1. Pt4ZnIn2Ga [Fmm2]: optPBE-vdW DOS within ~0.4 eV of EF 0.422 states/eV per atom
2. CuPt-ordered In2PAs (11-20) surface [R3m], d_slab = 6.3 Å: r2SCAN calculated VBM–CBM gap 0.83 eV
3. TiNbMoCo [Imm2]: MACE-MPA-0 (machine-learned potential) cell volume per atom 15.3 Å³/atom
4. Cs2TeO2F4 [C2/m]: B3LYP calculated largest energy gap near the Fermi level 5.333 eV, calculated gap between the highest occupied and lowest unoccupied levels 5.333 eV